Calculated properties

[ωB97M-V//r2SCAN+rVV10] SiHMe3 adsorbed on bare wurtzite ZnO(10-10), coverage 0.75 per nm², reacted: split into SiC3H9 (on O) and H (on Zn), 1 Si-H bond opened (remark: not checked against measurements; other products may be lower): adsorption energy with surface reaction, referenced to the gas-phase molecule (exothermic negative) = -1.86 eV